Computed values

Mode I cleavage on (101̄1) in aluminum nitride (AlN) (space group P6₃mc, #186) (wz, cut across an interplanar spacing of 0.39 Å, Al outermost on each side) was studied in r2SCAN meta-GGA, where its rigid decohesion energy at an opening of 1.4 Å equals 6.283 J/m², its rigid decohesion energy at an opening of 1.9 Å equals 7.690 J/m², its rigid decohesion energy at an opening of 2.6 Å equals 8.348 J/m² and its rigid decohesion energy at an opening of 3.6 Å equals 8.559 J/m². Mode I cleavage on (111) in tungsten disilicide (WSi₂) (space group I4/mmm, #139) (C11b-type, Si/Si cleavage, interplanar distance 0.37 Å at the cut) was studied in r2SCAN meta-GGA, where its rigid decohesion energy at an opening of 0.15 Å equals 0.179 J/m², its rigid decohesion energy at an opening of 0.3 Å equals 0.610 J/m², its rigid decohesion energy at an opening of 0.45 Å equals 1.173 J/m², its rigid decohesion energy at an opening of 0.6 Å equals 1.786 J/m², its rigid decohesion energy at an opening of 0.8 Å equals 2.593 J/m² and its rigid decohesion energy at an opening of 1.05 Å equals 3.491 J/m². Mode I cleavage on (100) in ruthenium dioxide (RuO₂) (space group P4₂/mnm, #136) (rutile phase, oxygen termination on both faces, cut through a 0.50 Å interlayer gap) was studied in r2SCAN meta-GGA (remark: alternating moments, which are left out, would lower it), where its rigid decohesion energy at an opening of 1.4 Å equals 3.636 J/m², its rigid decohesion energy at an opening of 1.9 Å equals 4.058 J/m², its rigid decohesion energy at an opening of 2.6 Å equals 4.277 J/m², its rigid decohesion energy at an opening of 3.6 Å equals 4.360 J/m² and its energy per unit area to pull the two halves far apart without relaxation equals 4.373 J/m². Within r2SCAN meta-GGA, (111) cleavage with B occupying interstitial sites on the fracture plane in iridium (Ir) (space group Fm3̄m, #225) (boron sheet concentration 3.91/nm², equivalent to 1 in every 4 primitive planar cells, neutral supercell, split at an interlayer distance of 2.22 Å) is found to have an energy per unit area to pull the two halves far apart without relaxation of 4.517 J/m². Within r2SCAN meta-GGA, mode I cleavage on (111) in indium phosphide (InP) (space group F4̄3m, #216) (cleaved between atomic layers 2.56 Å apart, one surface In-terminated and the other P-terminated) is found to have a rigid decohesion energy at an opening of 0.15 Å of 0.070 J/m², a rigid decohesion energy at an opening of 0.3 Å of 0.235 J/m², a rigid decohesion energy at an opening of 0.45 Å of 0.447 J/m², a rigid decohesion energy at an opening of 0.6 Å of 0.680 J/m², a rigid decohesion energy at an opening of 0.8 Å of 0.992 J/m² and a rigid decohesion energy at an opening of 1.05 Å of 1.354 J/m². Within r2SCAN meta-GGA, (100) cleavage with He occupying interstitial sites on the fracture plane in copper (Cu) (space group Fm3̄m, #225) (helium sheet concentration 3.92/nm², equivalent to 1 in every 4 primitive planar cells, neutral supercell, split at an interlayer distance of 1.79 Å) is found to have a rigid decohesion energy at an opening of 0.25 Å of 0.147 J/m², a rigid decohesion energy at an opening of 0.45 Å of 0.377 J/m², a rigid decohesion energy at an opening of 0.56 Å of 0.517 J/m², a rigid decohesion energy at an opening of 0.65 Å of 0.633 J/m², a rigid decohesion energy at an opening of 0.9 Å of 0.935 J/m² and a rigid decohesion energy at an opening of 1.4 Å of 1.401 J/m². (111) cleavage with Ni occupying interstitial sites on the fracture plane in silicon (Si) (space group Fd3̄m, #227) (nickel sheet concentration 1.95/nm², equivalent to 1 in every 4 primitive planar cells, neutral supercell, split at an interlayer distance of 2.36 Å) was studied in r2SCAN meta-GGA, where its energy per unit area to pull the two halves far apart without relaxation equals 3.327 J/m². (100) cleavage with Si replacing Fe atoms at the fracture plane in iron (Fe) (space group Im3̄m, #229) (silicon sheet concentration 3.22/nm², equivalent to 1 in every 4 primitive planar cells, neutral supercell, split at an interlayer distance of 1.39 Å) was studied in DFT (PBEsol), where its rigid decohesion energy at an opening of 0.25 Å equals 0.390 J/m², its rigid decohesion energy at an opening of 0.45 Å equals 1.050 J/m², its rigid decohesion energy at an opening of 0.65 Å equals 1.825 J/m², its rigid decohesion energy at an opening of 0.9 Å equals 2.783 J/m², its rigid decohesion energy at an opening of 1.4 Å equals 4.132 J/m² and its rigid decohesion energy at an opening of 2.2 Å equals 5.241 J/m². Within r2SCAN meta-GGA, cleavage on the (011) plane of TiSi2 (space group Cmcm) (C49 structure, axes a < c < b, a corrugated cut whose sides interlock by 0.40 Å, with Si outermost on both sides) (remark: this cut was chosen for its relaxed work, and a flat one may break fewer bonds) is found to have a rigid decohesion energy at an opening of 1.4 Å of 3.092 J/m², a rigid decohesion energy at an opening of 1.9 Å of 3.370 J/m², a rigid decohesion energy at an opening of 2.6 Å of 3.534 J/m², a rigid decohesion energy at an opening of 3.6 Å of 3.638 J/m² and an energy per unit area to pull the two halves far apart without relaxation of 3.699 J/m². Within r2SCAN meta-GGA, (111) cleavage with Sn replacing Rh atoms at the fracture plane in rhodium (Rh) (space group Fm3̄m, #225) (tin sheet concentration 4.0/nm², equivalent to 1 in every 4 primitive planar cells, neutral supercell, split at an interlayer distance of 2.19 Å) is found to have a rigid decohesion energy at an opening of 0.25 Å of 0.389 J/m², a rigid decohesion energy at an opening of 0.45 Å of 0.962 J/m², a rigid decohesion energy at an opening of 0.65 Å of 1.548 J/m², a rigid decohesion energy at an opening of 0.9 Å of 2.184 J/m², a rigid decohesion energy at an opening of 1.4 Å of 3.056 J/m² and a rigid decohesion energy at an opening of 2.2 Å of 3.673 J/m². Within r2SCAN meta-GGA, (001) cleavage with In replacing Si atoms at the fracture plane in molybdenum disilicide (MoSi₂) (space group I4/mmm, #139) (C11b structure, In sheet of 2.44 nm⁻² or 1 per 4 primitive surface cells, uncharged cell, fracture plane between atomic layers spaced 1.33 Å, Si outermost on each face) is found to have a rigid decohesion energy at an opening of 2.2 Å of 4.022 J/m² and an energy per unit area to pull the two halves far apart without relaxation of 4.393 J/m².